orthorhombic Zr₃InN [Cmcm], (011) surface
functional: r²SCAN+rVV10
work function: 3.71 eV

tetragonal Sc₂Ru₄SnTe [P4/mmm], (113) surface
functional: r2SCAN meta-GGA
work function: 3.84 eV

AcSn3 [P63/mmc], (10-12) surface
functional: r2SCAN meta-GGA
work function: 3.51 eV

Heusler MgNi₂In, (110) surface, non-spin-polarized
functional: r2SCAN meta-GGA
work function: 4.31 eV